Calculated properties

GaIn$_{2}$Cd$_{3}$P$_{3}$Se$_{3}$ in Cm, monoclinic
functional: HISS
calculated bandgap: 1.9 eV

MoV in Cmmm, orthorhombic
functional: DFT (PBEsol)
B$_{0}$: 241 GPa

CoAu2CuSn2 in Immm, +1.5% uniaxial strain along [100]
functional: DFT (PBEsol)
remark: not the ground state
net spin moment: 0.2 Bohr magnetons per atom

ordered Cd$_{0.75}$Hg$_{0.25}$F$_{2}$ in Pm, monoclinic
functional: DFT (PBEsol)
B$_{0}$: 72 GPa